First-principles data

Formula & Space group & Functional & ΔE$_f$ [eV/atom] \\
\hline
CsBe$_4$As$_3$ & P4/mmm & r2SCAN & -0.4 \\